Calculated properties

In<sub>2</sub>O<sub>3</sub> in the amorphous state, In atom (with a share of the trapped electrons; neighbours O at 2.07, 2.12, 2.17 and 2.50 Å; nearest metal In at 2.89 Å; 1.9 Å from the defect) at an O vacancy with one H 3.3 Å away (charge -1; as H on metal; the missing O was bonded to 3 In; the metals nearest to the vacant site are In at 1.4 Å, In at 1.9 Å, In at 2.3 Å, In at 3.1 Å and In at 3.8 Å) by r2SCAN ΔSCF (remark: not checked against measurements; a learned potential made the glass; metals trap two of the electrons, and in HSE06 such forms are almost never as stable as charge +1; without the cell's charged background, about 0.2 eV higher per unit of positive charge) → indium 3d core-level binding energy minus its mean value in the film without defects -0.37 eV
amorphous In-Zn-O with In:Zn = 2:1, In atom (with a share of the trapped electrons; neighbours O at 2.05, 2.17, 2.19 and 2.40 Å; nearest metal In at 2.94 Å; 1.55 Å from the defect) at an O vacancy (charge 0; the missing O was bonded to 2 In and 1 Zn; nearest metals In at 1.5 Å, In at 1.9 Å, Zn at 2.1 Å, Zn at 3.6 Å and In at 3.6 Å) by LAK ΔSCF on r2SCAN geometries (remark: not checked against measurements; a learned potential made the glass; includes a lasting rearrangement of the glass) → indium 3d core-level binding energy minus its mean value in the film without defects -0.34 eV
amorphous oxide with a metal composition of In:Ga:Zn = 2:3:1, In atom (with a share of the trapped electrons; neighbours O at 2.17, 2.17, 2.18 and 2.34 Å; nearest metal In at 2.80 Å; 4.26 Å from the defect) at an O vacancy holding one H (charge -1; as H on metal; the missing O was bonded to 3 In and 1 Ga; nearest metals Ga at 2.0 Å, In at 2.3 Å, In at 2.3 Å, In at 2.4 Å and Ga at 2.8 Å) by r2SCAN ΔSCF (remark: not checked against measurements; a learned potential made the glass; it may ionize in a larger cell; metals trap two of the electrons, and in HSE06 such forms are almost never as stable as charge +1; includes a lasting rearrangement of the glass; without the cell's charged background, about 0.2 eV higher per unit of positive charge) → indium 3d core-level binding energy minus its mean value in the film without defects -0.63 eV
HfO<sub>2</sub> on In<sub>3</sub>GaZn<sub>2</sub>O<sub>8</sub> (both amorphous), In atom (bonded to 5 O at 2.09 to 2.25 Å; 2.4 Å from the defect's centre; 0.5 Å into the amorphous In3GaZn2O8 from the interface) at an O vacancy with added 2 H (charge +4; 2.1 Å into the amorphous In3GaZn2O8 from the interface) in a stack by PBEsol ΔSCF on HSE06 geometries (remark: atoms' shifts narrowly missed their lab check; one small model of the interface; includes a wider rearrangement of the stack; the passivant doesn't stay bonded at the defect; a final state kept from drawing electrons into an empty level) → ΔBE(In 3d) vs. the interior mean of defect-free amorphous In<sub>3</sub>GaZn<sub>2</sub>O<sub>8</sub> 1.25 eV, initial-state term of the In 3d XPS chemical shift, measured from the mean peak position within the amorphous In<sub>3</sub>GaZn<sub>2</sub>O<sub>8</sub> layer of the model without the defect 1.29 eV, final-state shift ΔE<sub>FS</sub>(In 3d) vs. the mean line inside a-In<sub>3</sub>GaZn<sub>2</sub>O<sub>8</sub> without the defect -0.04 eV
amorphous oxide with a metal composition of In:Ga:Zn = 4:1:1, In atom (with a share of the trapped electrons; neighbours O at 2.08, 2.10, 2.12 and 2.22 Å; nearest metal In at 2.99 Å; 1.99 Å from the defect) at an O vacancy with one H 2.5 Å away (charge -1; as H on metal; the missing O was bonded to 4 In; the metals nearest to the vacant site are In at 1.9 Å, In at 2.0 Å, In at 2.0 Å, In at 2.4 Å and In at 3.7 Å) by LAK ΔSCF on r2SCAN geometries (remark: not checked against measurements; a learned potential made the glass; the structure isn't a minimum in HSE06; it may ionize in a larger cell; metals trap two of the electrons, and in HSE06 such forms are almost never as stable as charge +1; includes a lasting rearrangement of the glass; without the cell's charged background, about 0.2 eV higher per unit of positive charge) → indium 3d core-level binding energy minus its mean value in the film without defects -0.48 eV
amorphous In-Zn-O with In:Zn = 5:1, In atom (neighbours O at 2.07, 2.08, 2.12, 2.19 and 2.28 Å; nearest metal In at 3.18 Å; 2.79 Å from the defect) at interstitial H (charge +1; as a hydroxyl; nearest metals In at 2.4 Å, In at 2.6 Å, Zn at 2.8 Å, In at 2.8 Å and In at 2.8 Å) by HSE06 ΔSCF on r2SCAN geometries (remark: not checked against measurements; a learned potential made the glass; without the cell's charged background, about 0.2 eV higher per unit of positive charge) → indium 3d core-level binding energy minus its mean value in the film without defects 0.38 eV
amorphous oxide with a metal composition of In:Ga:Zn = 3:1:2, In atom (with a share of the trapped electrons; neighbours O at 2.20, 2.26, 2.28, 2.40 and 2.59 Å; nearest metal In at 2.90 Å; 2.02 Å from the defect) at an O vacancy (charge 0; the missing O was bonded to 4 In; nearest metals In at 2.0 Å, In at 2.1 Å, In at 2.2 Å, In at 2.6 Å and Ga at 3.5 Å) by HSE06 ΔSCF on r2SCAN geometries (remark: not checked against measurements; a learned potential made the glass; includes a lasting rearrangement of the glass) → indium 3d core-level binding energy minus its mean value in the film without defects -0.27 eV
zinc-blende InP [F-43m], P on In's site next to Si on In's site, charge +1, atom: In with 4 P at 2.54 to 2.64 Å, 4.1 Å from the defect by PBEsol ΔSCF on r2SCAN geometries (remark: such values missed their lab check, which had only other elements; one k-point can split like atoms by about 0.3 eV) → E<sub>B</sub>(In 3d) − E<sub>B</sub>(In 3d, perfect crystal) 0.41 eV
amorphous In-Ga-Zn oxide (In:Ga:Zn = 5:1:6), In atom (with a share of the trapped electrons; neighbours O at 2.09, 2.09, 2.20 and 2.47 Å; nearest metal Zn at 2.66 Å; 1.92 Å from the defect) at an O vacancy holding one H (charge -1; as H on metal; the missing O was bonded to 2 In and 2 Zn; nearest metals Zn at 1.8 Å, In at 1.9 Å, In at 1.9 Å, Zn at 2.5 Å and Zn at 3.1 Å) by r2SCAN ΔSCF (remark: not checked against measurements; a learned potential made the glass; the structure isn't a minimum in HSE06; metals trap two of the electrons, and in HSE06 such forms are almost never as stable as charge +1; without the cell's charged background, about 0.2 eV higher per unit of positive charge) → indium 3d core-level binding energy minus its mean value in the film without defects 0.07 eV
HfO<sub>2</sub> on InGa<sub>3</sub>Zn<sub>2</sub>O<sub>8</sub> (both amorphous), In atom (bonded to 5 O at 2.05 to 2.26 Å; 2.3 Å from the defect's centre; 1.3 Å into the amorphous InGa3Zn2O8 from the interface) at an O vacancy with added 2 F (charge 0; 0.3 Å into the amorphous HfO2 from the interface) in a stack by PBEsol ΔSCF on HSE06 geometries (remark: atoms' shifts narrowly missed their lab check; one small model of the interface) → ΔBE(In 3d) vs. the interior mean of defect-free amorphous InGa<sub>3</sub>Zn<sub>2</sub>O<sub>8</sub> -0.12 eV, initial-state term of the In 3d XPS chemical shift, measured from the mean peak position within the amorphous InGa<sub>3</sub>Zn<sub>2</sub>O<sub>8</sub> layer of the model without the defect -0.12 eV, final-state shift ΔE<sub>FS</sub>(In 3d) vs. the mean line inside a-InGa<sub>3</sub>Zn<sub>2</sub>O<sub>8</sub> without the defect 0.00 eV
InGaZnO<sub>4</sub> in the amorphous state, In atom (neighbours O at 2.06, 2.08, 2.11, 2.18 and 2.18 Å; nearest metal Zn at 3.24 Å; 2.16 Å from the defect) at an O vacancy (charge +2; the missing O was bonded to 2 In and 2 Ga; nearest metals In at 2.2 Å, Ga at 2.3 Å, Ga at 2.4 Å, In at 2.7 Å and Ga at 3.3 Å) by HSE06 ΔSCF on r2SCAN geometries (remark: not checked against measurements; a learned potential made the glass; without the cell's charged background, about 0.2 eV higher per unit of positive charge) → indium 3d core-level binding energy minus its mean value in the film without defects 0.42 eV
amorphous In-Ga-Zn oxide (In:Ga:Zn = 2:1:3), nearest metal to an H on metal at an O vacancy holding two H (charge +2) by r2SCAN ΔSCF (remark: not checked against measurements; a learned potential made the glass; without the cell's charged background, about 0.2 eV higher per unit of positive charge; some sites include a lasting rearrangement of the glass) → In 3d binding energy minus its mean value in the defect-free film (averaged over 4 In sites) 0.25 eV, In 3d binding energy minus its mean value in the defect-free film (minimum over 4 In sites) 0.13 eV, ΔBE(In 3d) relative to the In mean in the defect-free film (max of 4 In sites) 0.40 eV
amorphous oxide with a metal composition of In:Ga:Zn = 3:2:1, In atom (with a share of the trapped electrons; neighbours O at 2.10, 2.16 and 2.22 Å; nearest metal In at 2.90 Å; 1.87 Å from the defect) at an O vacancy (charge 0; the missing O was bonded to 3 In; nearest metals In at 1.9 Å, In at 1.9 Å, In at 2.5 Å, In at 3.0 Å and Ga at 3.4 Å) by LAK ΔSCF on r2SCAN geometries (remark: not checked against measurements; a learned potential made the glass) → indium 3d core-level binding energy minus its mean value in the film without defects -0.11 eV
amorphous In-Zn oxide (In:Zn = 1:1), In atom (with a share of the trapped electrons; neighbours O at 2.13, 2.14, 2.15 and 2.45 Å; nearest metal Zn at 2.76 Å; 1.9 Å from the defect) at an O vacancy (charge 0; the missing O was bonded to 1 In and 2 Zn; nearest metals Zn at 1.4 Å, Zn at 1.7 Å, In at 1.9 Å, Zn at 3.4 Å and Zn at 3.5 Å) by LAK ΔSCF on r2SCAN geometries (remark: not checked against measurements; a learned potential made the glass) → indium 3d core-level binding energy minus its mean value in the film without defects 0.08 eV
amorphous In-Ga-Zn oxide (In:Ga:Zn = 2:1:2), In atom (with a share of the trapped electrons; neighbours O at 2.12, 2.22 and 2.29 Å; nearest metal Ga at 2.73 Å; 1.62 Å from the defect) at an O vacancy holding one H (charge -1; as H on metal; the missing O was bonded to 2 In and 1 Ga; nearest metals Ga at 1.6 Å, In at 1.6 Å, In at 2.8 Å, Ga at 3.2 Å and Zn at 3.5 Å) by LAK ΔSCF on r2SCAN geometries (remark: not checked against measurements; a learned potential made the glass; it may ionize in a larger cell; metals trap two of the electrons, and in HSE06 such forms are almost never as stable as charge +1; without the cell's charged background, about 0.2 eV higher per unit of positive charge) → indium 3d core-level binding energy minus its mean value in the film without defects -0.28 eV
amorphous In-Ga-O with In:Ga = 2:1, nearest metal to an H on metal at an O vacancy holding two H (charge 0) by LAK ΔSCF on r2SCAN geometries (remark: not checked against measurements; a learned potential made the glass; some sites aren't minima in HSE06; some sites include a lasting rearrangement of the glass) → In 3d binding energy minus its mean value in the defect-free film (averaged over 7 In sites) 0.05 eV, In 3d binding energy minus its mean value in the defect-free film (minimum over 7 In sites) -0.20 eV, ΔBE(In 3d) relative to the In mean in the defect-free film (max of 7 In sites) 0.42 eV, 1σ spread of the In 3d core-level binding-energy shift over 7 sites where that atom is In 0.24 eV, In 3d core-level binding energy shift relative to the In average in the defect-free film, averaged over the 3 sites bonded to 4 O and 1 H -0.12 eV, In 3d core-level binding energy shift relative to the In average in the defect-free film, averaged over the 4 sites bonded to 5 O and 1 H 0.17 eV